{"compound": "IrSrO3", "space_group": "#15", "method": "DFT (r2SCAN)", "unscreened plasma energy of free electrons [eV]": 2.89, "least unscreened plasma energy over polarisations [eV]": 0.75, "lowest plasmon [eV]": 1.94, "width of clear window above plasmon [eV]": 1.59, "sunlight absorbed by an opaque piece [%]": 72, "daylight through a 10 nm film [%]": 95}
{"compound": "AlMnTa6", "space_group": "#200", "method": "DFT (r2SCAN)", "unscreened plasma energy of free electrons [eV]": 3.17, "lowest plasmon [eV]": 20.54, "plasmonic quality −ε1/ε2 at 633 nm": 0.23, "sunlight absorbed by an opaque piece [%]": 35, "daylight through a 10 nm film [%]": 16, "mean interband ε2 from 800 to 2500 nm": 63}